First-principles data

According to DFT (r2SCAN), YPt7Bi2P2 (I4/mmm) has an ε′(633 nm) of -2.1 and an imaginary part of the dielectric function at 633 nm of 26.
According to DFT (r2SCAN), WAl (Fd-3m) has an ε′(633 nm) of -5.2 and an imaginary part of the dielectric function at 633 nm of 30.
According to DFT (r2SCAN), Ag5Zn6Ga (Immm, #71) has an ε′(633 nm) of -20 and an imaginary part of the dielectric function at 633 nm of 20.
According to DFT (r2SCAN), YScS (P3m1) has an ε′(633 nm) of 3.4 and an imaginary part of the dielectric function at 633 nm of 11.
At the DFT (r2SCAN) level, Ba3Au2Sn2 (C2/m) shows an ε′(633 nm) of 2.8 and an imaginary part of the dielectric function at 633 nm of 13.
According to DFT (r2SCAN), CrFe3 (Immm, #71) has an ε′(633 nm) of 3.4 and an imaginary part of the dielectric function at 633 nm of 27.
According to DFT (r2SCAN), LaAg2Zn2 (I4/mmm, #139) has an ε′(633 nm) of -9.5 and an imaginary part of the dielectric function at 633 nm of 12.
According to DFT (r2SCAN), Sr2Rh (Pnma, #62) has an ε′(633 nm) of -0.25 and an imaginary part of the dielectric function at 633 nm of 13.
According to DFT (r2SCAN), YMgAl3 (Cmcm) has an ε′(633 nm) of 1.5 and an imaginary part of the dielectric function at 633 nm of 27.
According to DFT (r2SCAN), SrCoSi2 (Cmcm) has an ε′(633 nm) of -0.41 and an imaginary part of the dielectric function at 633 nm of 9.6.
At the DFT (r2SCAN) level, TiNbAuAl (Pmmm, #47) shows an ε′(633 nm) of -1.5 and an imaginary part of the dielectric function at 633 nm of 16.
At the r2SCAN+rVV10 level, manganese ditelluride (R-3m, #166) shows an ε′(633 nm) of 1.5 and an imaginary part of the dielectric function at 633 nm of 13.
According to DFT (r2SCAN), Sc6PdPt5 (Cmmm, #65) has an ε′(633 nm) of -5.8 and an imaginary part of the dielectric function at 633 nm of 7.1.
According to r2SCAN+rVV10, Y6SbAs2Se3 (C2/m, #12) has an ε′(633 nm) of 4.2 and an imaginary part of the dielectric function at 633 nm of 2.6.
According to DFT (r2SCAN), Y3SeS2 (P-3m1) has an ε′(633 nm) of -6.9 and an imaginary part of the dielectric function at 633 nm of 2.3.
At the DFT (r2SCAN) level, SrZn4Ga2 (Cmmm, #65) shows an ε′(633 nm) of 2.2 and an imaginary part of the dielectric function at 633 nm of 25.
According to DFT (r2SCAN), ZrTa2Nb (P4/mmm, #123) has an ε′(633 nm) of -8.5 and an imaginary part of the dielectric function at 633 nm of 15.
At the DFT (r2SCAN) level, Zr2Au3Al (Fmmm, #69) shows an ε′(633 nm) of -6.6 and an imaginary part of the dielectric function at 633 nm of 24.
According to DFT (r2SCAN), La2IrZn (P21/m, #11) has an ε′(633 nm) of -3.6 and an imaginary part of the dielectric function at 633 nm of 14.
At the r2SCAN+rVV10 level, Li3Ba2MgBi4 (P-4m2, #115) shows an ε′(633 nm) of 8.8 and an imaginary part of the dielectric function at 633 nm of 3.5.
At the r2SCAN+U level, Cr2TaO6 (P-31m) shows an ε′(633 nm) of 5.8 and an imaginary part of the dielectric function at 633 nm of 1.3.
At the DFT (r2SCAN) level, Ti2MoNi (Fm-3m, #225) shows an ε′(633 nm) of -0.30 and an imaginary part of the dielectric function at 633 nm of 25.
According to DFT (r2SCAN), Y2Sc3S4 (P-3m1, #164) has an ε′(633 nm) of -5.7 and an imaginary part of the dielectric function at 633 nm of 6.9.
At the DFT (r2SCAN) level, YMgIr (Pnma, #62) shows an ε′(633 nm) of -1.6 and an imaginary part of the dielectric function at 633 nm of 22.
At the DFT (r2SCAN) level, CaPdPb (P-62m, #189) shows an ε′(633 nm) of 2.5 and an imaginary part of the dielectric function at 633 nm of 24.
According to DFT (r2SCAN), ordered LaZn2In1.5Ga0.5 (P-4m2, #115) has an ε′(633 nm) of -3.1 and an imaginary part of the dielectric function at 633 nm of 25.
According to r2SCAN+rVV10, Y4InTe2Se (P2/m) has an ε′(633 nm) of 2.2 and an imaginary part of the dielectric function at 633 nm of 9.3.
At the DFT (r2SCAN) level, La2Ni4AgSi3 (P-4m2, #115) shows an ε′(633 nm) of 0.06 and an imaginary part of the dielectric function at 633 nm of 18.
At the DFT (r2SCAN) level, WRu3 (Imm2, #44) shows an ε′(633 nm) of 0.94 and an imaginary part of the dielectric function at 633 nm of 44.
According to DFT (r2SCAN), La2CuAg3Sn4 (P-4m2, #115) has an ε′(633 nm) of -0.47 and an imaginary part of the dielectric function at 633 nm of 19.
At the DFT (r2SCAN) level, NbV5Mo6 (Immm) shows an ε′(633 nm) of -1.4 and an imaginary part of the dielectric function at 633 nm of 28.
According to DFT (r2SCAN), Ca2PtZn (Amm2, #38) has an ε′(633 nm) of -3.0 and an imaginary part of the dielectric function at 633 nm of 11.